DFT results

Formula & Symmetry & Case & Theory & Remark & Result \\
\hline
Ca$_{0.25}$Tm$_{0.75}$Ni$_2$Ge$_2$ & I4/mmm & statistically disordered mixed crystal & r2SCAN & - & mixing enthalpy ΔH$_{mix}$ 3.6 meV/atom; interaction parameter of mixing Ω$_{mix}$ 0.096 eV per shared site; crystallographic density D$_x$ 8.44 g/cm3; excess volume over the linear Vegard interpolation between end members -0.1 % \\
tetragonal SrCuSeF & P4/nmm & strontium vacancy, optimal growth conditions for forming the defect & r²SCAN with HSE06 band edges & further charges may be stable & formation energy in the -2 charge state with the Fermi level at the valence band maximum 2.47 eV \\